| formula | space group | system | method | remark | result |
|---|---|---|---|---|---|
| monoclinic ZrSe3 (zirconium triselenide) | P2_1/m, no. 11 | - | rev-vdW-DF2 | - | ΔHf -1.09 eV per atom |
| hexagonal HfNiAl | P-62m, no. 189 | (10-10) facet, 11.8 Å thick film | DFT-PBEsol | - | E_vac − EF 3.97 eV |
| L12 TiIr3 | Pm-3m, no. 221 | (111) facet, 11.1 Å thick film | optB88-vdW | - | D(E) averaged from about 0.2 eV below to about 0.2 eV above EF 1.031 states/eV per atom |
| CaMgCu | P21/c | Li substituting for Mg, 1 in 8 | DFT (r2SCAN) | - | substitution energy E_sub 0.21 eV |
| tetragonal Rh3Pt5 | I4/mmm, no. 139 | - | PET-OMAD-S (machine-learned potential) | - | isotropic shear modulus μ (Hill approximation) 105.6 GPa; modulus of elasticity (Hill average) 279.9 GPa; elastic constant C11 423.1 GPa; elastic constant C12 166.5 GPa; elastic constant C13 213.3 GPa; elastic constant C33 374.4 GPa |
| tetragonal Hf5Fe4Al | P4/mmm, no. 123 | - | DFT-PBEsol | doubtful | spin polarization P close to the Fermi level 47.84 % |
| Mg2AgPd3Zn2 | Fmmm | - | hybrid DFT (HSE06) | doubtful: it relaxed to a cell whose proportions differ from the given one's by over 8% | volume per atom 15.4 Å³ per atom |
| monoclinic Ni2Zr3Ge4 | C2/m, no. 12 | neutral Ge vacancy defect (3-fold site), 27 atoms per supercell | hybrid DFT (HSE06) | - | D(E) averaged from about 0.4 eV below to about 0.4 eV above EF 0.365 states/eV per atom |